First-principles data

* amorphous ternary oxide containing indium and gallium in a mole ratio of 1 to 1, O atom (bonded to 1 In and 2 Ga; 3.57 Å from the defect) at an O vacancy holding two H (charge 0; as two H on metals; the missing O was bonded to 2 In and 1 Ga; nearest metals Ga at 1.7 Å, In at 2.2 Å, In at 2.2 Å, In at 3.6 Å and Ga at 3.7 Å): DFT (r2SCAN) (remark: such values missed their lab check; a learned potential made the glass) NQCC C_Q for ¹⁷O 5.08 MHz, η (EFG) 0.32
* HfZrO4 (Pc), Mn on Hf's site, polar orthorhombic phase, Hf and Zr in alternate (001) planes, charge -1, spin 2, about C1 symmetry, nucleus: Mn with 6 O at 1.93 to 2.44 Å, part of the defect and with the most spin: r2SCAN on HSE06 geometries (remark: not checked against measurements; the sign means little, as η is near 1) ⁵⁵Mn quadrupole coupling constant C$_{Q}$ -27.7 MHz
* pentatitanium trisilicide (Ti$_{5}$Si$_{3}$) (P6$_{3}$/mcm), Si lattice sites left vacant at random, 6.2 per 100 lattice sites, or 17% of the Si sites, begun with parallel moments: DFT (PBEsol) (remark: relaxed without spin) r.m.s. atomic displacement √⟨u²⟩ relative to the lattice sites 0.12 angstrom, largest principal strain against the perfect crystal at equal volume, in any cell, uncertain by up to 2 points 0.8 %
* hydroxylated monoclinic HfO$_{2}$($\bar{1}$11) (2.3 terminal and 2.3 bridging OH per nm²) with 0.8 HCl per nm² added, recoil ejection of HfCl from the surface, kick along the outward normal to the group HfCl as a whole, which has 6 Hf-O bonds to the surface and whose Hf lies 2.41 Å below the highest atom, 1.31 nm² cell at 0 K: DFT (r2SCAN) (remark: not checked against measurements) neutral HfCl removal energy at frozen geometry 21.45 eV
* protonolysis reaction Al(C$_{2}$H$_{5}$)(NH$_{2}$)$_{2}$(g) + NH$_{3}$(g) → Al(NH$_{2}$)$_{3}$(g) + C$_{2}$H$_{6}$(g): PW6B95-D3(BJ)//ωB97X-D3(BJ) (remark: the same calculation in ωB97M-V missed its lab check on activation energies) activation enthalpy ΔH‡ at 298 K for the singlet pathway from isolated reactants 42.6 kJ mol⁻¹
* α-cristobalite SiO$_{2}$(101) surface with 4.9 single silanol groups per nm², C atom (in C2H7O3Si; bonded to 3 H and Si; one of 2 alike) of the adsorbed product of the step O-SiHMe2* + O3 → O-SiMe2(OOOH)* (earlier: SiH2Me2 binds at O-H and loses H as H2), coverage 0.61 per nm²: HSE06 ΔSCF on r2SCAN+rVV10 geometries (remark: not checked against measurements; the product may have lower forms) core-level C 1s binding-energy shift (relative to C bonded to 3 H and Si in gaseous SiH2Me2) -0.40 eV
* germanium (Ge), Sb-F pair ($\mathrm{Sb_{Ge}}$–$\mathrm{F_{i}}$), at the measured lattice, charge 0, atom: F with 1 Sb at 2.31 Å and 9 Ge at 2.49 to 2.92 Å, part of the defect: r2SCAN ΔSCF (remark: such values missed their lab check, which had only other elements; one k-point can split like atoms by about 0.3 eV) ΔE$_{B}$(F 1s) relative to F_i (q = -1) 0.53 eV, F 1s initial-state CLS vs. F_i (q = -1) 0.46 eV, core-hole screening contribution to the F 1s binding-energy shift with respect to the fluorine interstitial with charge -1 0.07 eV
* the reaction ZrBr4(g) + 13/6 [AlCl3]2(g) + 13/2 H2(g) → ZrAl3(s) + 4/3 AlBr3(g) + 13 HCl(g): RPBE//rev-vdW-DF2 (remark: this method missed its lab check, putting depositions too far uphill) ΔE$_{el}$ for the reaction 14.24 eV, free energy of reaction, ΔG$_{r}$, at 200 °C and a partial pressure of 1 bar for each gas 10.89 eV, free energy of reaction, ΔG$_{r}$, at 300 °C and a partial pressure of 1 bar for each gas 10.20 eV, free energy of reaction, ΔG$_{r}$, at 400 °C and a partial pressure of 1 bar for each gas 9.53 eV
* Mg_4 on ML 1T-HfS$_{2}$, unreacted with the surface: DFT (PBEsol) (remark: the same calculation in r2SCAN+rVV10 missed its lab check; the flat form isn't level) heaped or upright minus flat-lying energy difference 0.04 eV
* anatase TiO$_{2}$ co-doped with 1 Ga and 1 Sb on Ti sites per 16 formula units, lowest arrangement found, stress-free, space group Pm: r2SCAN+rVV10 (remark: not checked against measurements) lattice constant along the shortest axis 3.779 angstrom, intermediate lattice parameter 3.789 angstrom, largest lattice constant 9.574 angstrom, V$_{f}$.u. 34.27 Å3, max. displacement from ideal site 0.10 angstrom
* hydroxylated monoclinic ZrO$_{2}$(001) with 7.5 μ-OH per nm², after adsorbing 0.9 HCl/nm², 1.07 nm² cell: r2SCAN+rVV10 mean Bader charge before modification of surface O bonded to 1 H of the added atoms -1.25 e, mean atoms-in-molecules (AIM) Bader charge after the modification for surface O having 1 added H in its coordination shell -1.30 e, mean d(O–Zr) of intact back bonds, pre-modification, surface O receiving 1 added H 1.991 angstrom, average length of the unbroken O–Zr back bonds after surface modification, for surface O atoms with 1 added H attached 2.236 angstrom
* amorphous indium gallium zinc oxide with an atomic ratio of In:Ga:Zn = 10:1:1, O atom (bonded to 3 In and 1 Ga; 2.62 Å from the defect) at an O vacancy holding two H (charge 0; as two H on metals; the missing O was bonded to 3 In and 1 Ga; nearest metals Ga at 1.8 Å, In at 2.3 Å, In at 2.4 Å, In at 2.5 Å and In at 3.6 Å): DFT (r2SCAN) (remark: not checked against measurements; a learned potential made the glass; includes a lasting rearrangement of the glass; with the core hole its sign may differ) initial-state O 1s binding energy relative to the average for oxygen in the defect-free film 0.25 eV, initial-state contribution to the O 1s binding energy shift, referenced to the same atom with no defect present 0.07 eV
* β-silicon nitride, Al-C pair ($\mathrm{Al_{Si}}$–$\mathrm{C_{Si}}$), net spin 2 μB at charge +1 and 1 μB at charge 0: HISS (remark: the same atoms are lower as another defect; a lower electronic state was found; a real capture probably passes through an excited state; such barriers missed their lab check, and real ones can be far lower) classical barrier to hole trapping by the defect in charge state 0, from configuration-coordinate curves 0.07 eV, E$_{b}$ (Marcus), hole capture, q = 0 0.07 eV
* tantalum nitride (TaN) (P$\bar{6}$2m), Re diffusing by the vacancy mechanism, on Ta's site, paired with a vacancy of Ta: optB86b-vdW on r2SCAN geometries (remark: not checked against measurements; activation energies built on it missed their lab check) diffusion barrier along [001] 3.89 eV, upper estimate of the hopping barrier for two-dimensional migration within the (001) plane 5.34 eV, upper bound on the barrier to 3D long-range migration, E$_{m}$ 5.78 eV, highest saddle-point energy for solute jumps, relative to the most stable solute–vacancy pair 3.07 eV
* β-ZrF$_{4}$(100) with one additional formula unit of ZrF$_{4}$, reaction Zr(CH3COO)3* + F* → ZrF(CH3COO)3(g) at the added Zr atom (originally bonded to 6 F), 1.54 nm² cell: r2SCAN+rVV10 (remark: not checked against measurements; crowded by its periodic images) etch product desorption energy 3.67 eV
* amorphous SiO$_{2}$ (OH/Si = 1/6, modeled as Si$_{36}$O$_{75}$H$_{6}$), reaction Si-O + CH3OH → Si-OCH3 + H-O of one molecule with one Si-O bond, at one 1.64 Å bond picked as typical, with the attacked Si bonded to 4 O, and the leaving O to 2 Si at an angle of 132° to the bond, in the product: r2SCAN+rVV10 (remark: the glass is a bond-switching model) d(Si–O) between the attacked and leaving atoms 2.79 angstrom, separation between the Si under attack and the incoming molecule's O 1.61 angstrom, O–H distance (O from the molecule, H the transferred atom) 2.25 angstrom, separation between the departing oxygen and the hydrogen being transferred 0.98 angstrom
* molybdenum (Mo) (Im$\bar{3}$m), pair of substitutional chlorine atoms on the Mo sublattice, 108-site supercell: DFT (r2SCAN) (remark: the two sharing one site, which wasn't tried, may be lower) Cl–Cl distance in the lowest-energy configuration found 2.78 angstrom
* the reaction MoO2Cl2(g) + 10 SiHCl3(g) → MoSi2(s) + 8 SiCl4(g) + 3 H2(g) + 2 H2O(g): r2SCAN+rVV10//rev-vdW-DF2 (remark: this method missed its lab check, putting depositions too far uphill) ΔE$_{el}$ for the reaction -2.74 eV, free energy of reaction, ΔG$_{r}$, at 200 °C and a partial pressure of 1 bar for each gas -2.79 eV, free energy of reaction, ΔG$_{r}$, at 300 °C and a partial pressure of 1 bar for each gas -2.84 eV, free energy of reaction, ΔG$_{r}$, at 400 °C and a partial pressure of 1 bar for each gas -2.88 eV
* (01$\bar{1}$2) CrF$_{3}$ at the fivefold site, reaction Cr(CH3)* + F* + Al(CH3)3(g) → Cr(CH3)2* + AlF(CH3)2(g) at a top Cr atom (originally bonded to 5 F), 1.27 nm² cell: rev-vdW-DF2//r2SCAN+rVV10 (remark: not checked against measurements; a state may be metastable; its electronic state is in doubt) reaction energy for uptake of the ligand 0.16 eV
* hydroxylated (0001) surface of α-Al$_{2}$O$_{3}$ with a bridging OH density of 15.3 nm⁻², surface O atom (bonded to H and Al, and to Nb of the adsorbate; donating an H bond to O; 0.8 Å above the adsorbate-free surface's top heavy atom) beside intact adsorbed NbCl5, coverage 0.73 per nm²: r2SCAN+rVV10 (remark: a bond of the surface opens) O–H bond length 1.00 angstrom, O–Al bond length 2.17 angstrom, O–Nb(ads) bond length 2.05 angstrom, d(H···O) of the donated H-bond 1.76 angstrom
* NH$_{2}$/SrO-terminated tetragonal SrTiO$_{3}$(001) (clean), coverage 0.83 per nm², intact: RPBE-D3//r2SCAN+rVV10 (remark: not checked against measurements; the real surface's reconstruction is left out) adsorbate binding energy E$_{b}$ (more negative = stronger binding) -0.80 eV
* insertion reaction Si(CH$_{3}$)$_{4}$ + GeH$_{2}$ → CH$_{3}$GeH$_{2}$Si(CH$_{3}$)$_{2}$CH$_{3}$ in the gas phase: ωB97X-D3(BJ) Δ$_{r}$S(298 K, 1 bar) -130.3 J/(mol K), ZPE contribution to the enthalpy of reaction 14.1 kJ mol⁻¹
* amorphous indium gallium zinc oxide with an atomic ratio of In:Ga:Zn = 2:3:1, O atom (bonded to 1 In and 2 Ga; 2.68 Å from the defect) at an O vacancy with one H 3.0 Å away (charge -1; as H on metal; the missing O was bonded to 2 Ga and 1 Zn; the metals nearest to the vacant site are Zn at 1.8 Å, In at 2.0 Å, In at 2.5 Å, Ga at 3.3 Å and Ga at 3.5 Å): HSE06 on r2SCAN geometries (remark: such values missed their lab check; a learned potential made the glass; metals trap two of the electrons, and in HSE06 such forms are almost never as stable as charge +1; includes a lasting rearrangement of the glass) NQCC C_Q for ¹⁷O 5.53 MHz
* ruthenium aluminide (RuAl) (Pm$\bar{3}$m), Re dopant on a Ru site, rich limits set by the pure elements or spontaneous vacancies, ignoring other compounds: optB86b-vdW on r2SCAN geometries (remark: not checked against measurements) solution energy of Re under Ru-rich conditions, relative to bulk Re 1.22 eV, solution energy of Re under Al-rich conditions, relative to bulk Re -0.04 eV
* aluminum nitride (AlN), O-Sc pair ($\mathrm{O_{N}}$–$\mathrm{Sc_{Al}}$), charge 0, spin 1/2, about C1 symmetry, nucleus: Al with 4 N at 1.87 to 1.90 Å, 5.31 Å from the atom with the most spin: r2SCAN on HSE06 geometries (remark: the isotropic part lacks core polarization) a$_{iso}$(²⁷Al) 30.8 MHz, ²⁷Al anisotropic hyperfine constant b (A∥ = a + 2b) 1.69 MHz
* Br-covered W(110) at a coverage of 3.5 Br atoms/nm², starting from the clean surface, removal of one surface atom as W(g), 0.85 nm² cell: RPBE//r2SCAN+rVV10 (remark: not checked against measurements; an upper bound) removal energy at the easiest site found, with any ligands taken from the surface 8.70 eV
* Ni3Al (Pm-3m), P migration by the interstitial mechanism, on the way P takes a site of Ni and pushes that atom out, under 1 bar of P2, as if the solution stayed dilute and no compound formed: r2SCAN + harmonic transition-state theory (remark: not checked against measurements; run without spin, though r2SCAN would give the crystal moments; beyond the dilute limit, so only a formal value) base-10 logarithm of the permeability in atoms per meter per second at 100 °C 1.0
* second TS in the aqueous Y-O bond-breaking reaction between H$_{3}$PO$_{4}$ and the Y(OH)$_{2}$(H$_{2}$O)-OY(OH)$_{2}$(H$_{2}$O) cluster model of Y$_{2}$O$_{3}$, 3 further explicit waters, etchant at 1 mol/L, a path on which the metal first binds the new group; at this point: Y-O forms and H transfer: B3LYP-D4/C-PCM Y-O bond distance (bond to the leaving group) 2.493 angstrom, imag. freq. (abs. value) 776 cm⁻¹, forming Y–O bond distance 2.678 angstrom, attack angle relative to the bond to the leaving group 55 degrees
* titanium nitride (TiN) (Fm$\bar{3}$m), (100) cleavage through a layer of substitutional Fe on Ti sites, 2.79 Fe per nm² or 1 per 4 primitive cells of the plane, neutral cell, cut between atomic planes 2.12 Å apart, with Ti and N outermost on both sides: DFT (r2SCAN) unrelaxed separation energy at an opening displacement of 2.2 Å 3.274 J m⁻², rigid separation energy in the large-separation limit 3.538 J m⁻²
* elementary step CH$_{2}$C* → CHC* + H* on N-covered Ir(111) with 3.9 preadsorbed N atoms per nm², 1.03 nm² cell: harmonic transition-state theory on rev-vdW-DF2 (remark: this method missed its lab check on clean surfaces' barriers) log10 of the forward rate coefficient in s⁻¹ at 200 °C -2.7, log10 of the forward rate coefficient in s⁻¹ at 300 °C 0.2, log10 of the forward rate coefficient in s⁻¹ at 400 °C 2.2, log10 k$_{b}$ (s⁻¹ per site, unit coverages) at 300 °C 6.1
* a single In adatom on bare β-Mo2N(001): transition-state theory on r2SCAN+rVV10 with rev-vdW-DF2's prefactor (remark: this method missed its lab check on barriers; the slab's magnetism may be an artefact) adatom hop rate per path along the easy diffusion direction at 25 °C 550 s⁻¹, adatom hop rate per path along the easy diffusion direction at 100 °C 51000 s⁻¹, adatom hop rate per path along the easy diffusion direction at 250 °C 9e+06 s⁻¹, adatom hop rate per path along the easy diffusion direction at 400 °C 1.6e+08 s⁻¹
* decomposition of surface-bound cyclopentadienyl into an adsorbed CCHCHCHCH ring and one hydrogen adatom on the silicon-terminated (110) face of Mo$_{5}$Si$_{3}$: harmonic transition-state theory on RPBE//rev-vdW-DF2 log10 of the forward rate coefficient in s⁻¹ at 200 °C 4.3, log10 of the forward rate coefficient in s⁻¹ at 300 °C 5.9, log10 of the forward rate coefficient in s⁻¹ at 400 °C 7.0, log10 k$_{b}$ (s⁻¹ per site, unit coverages) at 300 °C 2.2